## triclinic C₈H₁₁N₃O₆S (#2)
r²SCAN+rVV10 results
electron effective mass for density of states calculations: 6.2 m_e
electron effective density of states (Nc) at 300 K: 3.8e+20 cm⁻³
energy separation between the two lowest conduction bands: 0.25 eV
hole mass: 32 m_e
valence-band density-of-states effective mass: 15 m_e
effective density of states at the valence band edge at 300 K: 1.4e+21 cm⁻³

## Ag3Mg2SbO6 (P3112)
r2SCAN results
energy offset between the first and second valence bands: 0.00 eV